DFT results

With SOGGA11, we obtain for the point defect Fe_Co (next to 4 Co and 8 Pt) in Pd2Pt3Co5 (P4/mmm, #123) (20% Fe doping) a DOS near E_F (about ±0.4 eV) of 1.211 states/eV per atom, a spin polarization near the Fermi level of -59.29 %, a M_tot per cell of 11.89 Bohr magnetons and a largest atomic spin magnetic moment of 2.790 Bohr magnetons.